Calculated properties

| compound | symmetry | case | method | remark | result |
|---|---|---|---|---|---|
| Na2ZrTeO6 | #148 | - | MGGAC | - | calculated largest spacing between adjacent energy levels near the Fermi level 4.023 eV; calculated gap between the highest occupied and lowest unoccupied levels 4.023 eV |
| Mg-Pd-Ga compound Mg3Pd3Ga2 | #63 | (001) face, 19.6 Å film | r2SCAN meta-GGA | - | surface energy σ 1.1 J m⁻² |
| CaCu2Si (calcium copper silicide) | #194 | (10-10) face, 7.0 Å film | WC | doubtful | work function φ 3.1 eV |
| Ge2Si7C(11-20) | #160 | 7.5 Å film | SCAN+rVV10 | doubtful: it includes the strain energy of another functional's geometry | surface energy σ 1.3 J m⁻² |
| Ti-Fe-Ir compound Ti2FeIr | #123 | - | GGA-PBEsol | - | a-axis lattice constant 2.982 Å; c lattice constant 6.109 Å |
| Mn-Al compound Mn2Al | #69 | - | PBEsol+DMFT | - | largest local d moment surviving at long times in the paramagnet 0.356 μB; largest instantaneous d-shell moment m_inst 2.005 μB; quasiparticle mass enhancement 1.472 |
| blue gold (AuIn2) | - | substitutional titanium on the indium site (Ti_In), 1 in 16 | vdW-DF-C09 | - | electronic DOS in a window of about ±0.4 eV centered on the Fermi energy 0.422 states/eV per atom |
| K4Ta3NbO12 (potassium tantalum niobium oxide) | #229 | neutral vacant oxygen site (Va_O) (next to 2 Ta), 40-atom cell | GGA-PBEsol | doubtful: the moment doesn't fit the electron count, so bands are partly filled on this k-mesh | calculated largest spacing between adjacent energy levels near the Fermi level 1.547 eV; calculated gap between the highest occupied and lowest unoccupied levels 0.000 eV |
| Zn-Cd compound Zn26Cd | #12 | - | HSEsol | - | electronic DOS in a window of about ±0.4 eV centered on the Fermi energy 0.173 states/eV per atom |
| Na2LaYS4 (sodium lanthanum yttrium sulfide) | #10 | - | GGA-PBEsol | - | B_0 45 GPa |
| Ge4Si7C | #146 | neutral vacant silicon site (Va_Si) (site 2 of 5), 24-atom cell | r2SCAN meta-GGA | - | average displacement of first-nearest-neighbor atoms away from the defect site -0.580 Å; maximum atomic displacement in the host lattice 2.147 Å |
| CaCu3Si2Ge2O12 | C2/m | - | GGA-PBEsol | doubtful | CBM effective mass 6.39 mₑ |